* IrAsO₅ (C2/m): r²SCAN+rVV10 volume 13.1 Å^3/atom
* Mn₃Fe₉O₁₆ (Cm): r²SCAN+U volume 11.1 Å^3/atom
* WBeB (P6̄m2): DFT (r2SCAN) volume 9.2 Å^3/atom
* KTlBr₄ (I4₁/a): r²SCAN+rVV10 volume 34.7 Å^3/atom
* Cu₃NiO₆ (Ibca): r²SCAN+U volume 9.7 Å^3/atom
* ZnBeSi₂N₄ (I4̄): DFT (r2SCAN) volume 9.3 Å^3/atom
* TiNbNi₂ (Pm): DFT (r2SCAN) volume 13.6 Å^3/atom
* Ti₆Cr₆SnGe₅ (P6̄): DFT (r2SCAN) volume 15.6 Å^3/atom
* ThFe₂AlC (Cmcm): DFT (r2SCAN) volume 15.6 Å^3/atom
* AuVCl₆ (P1̄): r²SCAN+U+rVV10 volume 25.2 Å^3/atom
* NiSn₂O₅ (Pm): r²SCAN+U+rVV10 volume 11.5 Å^3/atom
* TaVWCrAgAl (P4mm): DFT (r2SCAN) volume 15.7 Å^3/atom
* BaCo2O4 (Cmc21): hybrid DFT (HSE06) volume 15.2 Å^3/atom
* Mg₃NiSb (R3m): r²SCAN+rVV10 volume 21.3 Å^3/atom
* Fe6RuAl8 (P4/mmm): DFT (r2SCAN) volume 13.3 Å^3/atom
* Y₄O₅ (P1̄): DFT (r2SCAN) volume 16.7 Å^3/atom
* CuInZrTe₄ (Cm): r²SCAN+rVV10 volume 30.1 Å^3/atom
* YAg₂ScO₄ (R3̄m): DFT (r2SCAN) volume 14.4 Å^3/atom
* VNiSi (P6̄2m): DFT (r2SCAN) volume 12.2 Å^3/atom
* BiMnRhSe₄ (R3m): r²SCAN+rVV10 volume 22.3 Å^3/atom
* Nb₂VSe₈S (P2₁/m): r²SCAN+D4 volume 21.3 Å^3/atom
* Cu3SiO5 (I-42m): DFT (r2SCAN) volume 11.7 Å^3/atom
* CaAl2HfO6 (P21/m): DFT (r2SCAN) volume 9.8 Å^3/atom
* HfMo₃O₆ (C2): DFT (r2SCAN) volume 12.0 Å^3/atom
* La₂Fe₃Sn₅ (P1̄): DFT (r2SCAN) volume 23.7 Å^3/atom
* SrTe (P63/mmc): DFT (r2SCAN) volume 38.2 Å^3/atom
* Zr2SiN4 (P-6m2): DFT (r2SCAN) volume 11.3 Å^3/atom
* In₄Si (P2₁/m): DFT (r2SCAN) volume 25.8 Å^3/atom
* YFeBC (Pmc2₁): DFT (r2SCAN) volume 13.1 Å^3/atom
* Mo₂SiO₅ (P1̄): DFT (r2SCAN) volume 10.6 Å^3/atom
* CrVO₅ (P4/n): r²SCAN+U volume 12.2 Å^3/atom
* SbAsTe₂Se (Pnma): r²SCAN+rVV10 volume 30.0 Å^3/atom